Simulation summary

Q: What does r²SCAN give for ZnFeSb [#129] (in the CuFeSb lattice)?
A: The mean distance to the nearest neighbour is 2.643 Å and the mean distance from the Zn site to its 9 nearest neighbours is 2.682 Å.

Q: What does r²SCAN give for HfNbPd4 [#47] (in the TaNbPd4 lattice)?
A: The mean distance to the nearest neighbour is 2.780 Å and the mean distance from the Hf site to its 12 nearest neighbours is 2.812 Å.